Simulation summary

DFT-HSE06 run on diamond cubic Si, Zn-Zn pair (Zn_Si–Zn_Si), charge -1, spin 1/2, about C2h symmetry, nucleus: Si with 4 Si at 2.35 to 2.36 Å, 3.81 Å from the atom with the most spin, mean of 4 alike (remark: probably depends on the cell's size; the isotropic part lacks core polarization) finished: isotropic ²⁹Si hyperfine coupling a = -5.02 MHz, axial ²⁹Si hyperfine coupling b (A∥ = a + 2b) = -2.59 MHz